Computed values

Calculations on an AsSF(100) slab [No. 19] with r2SCAN+rVV10 yield a surface energy of 0.2 J/m2.